Computed values

At the PBEsol level, Mn3Mg3Se2Te4 in Cm shows an average distance from the Mn site to its 4 nearest neighbors of 2.623 Å.
At the PBEsol level, RbMnSe2 in C2/c shows an average distance from the Mn site to its 4 nearest neighbors of 2.329 Å.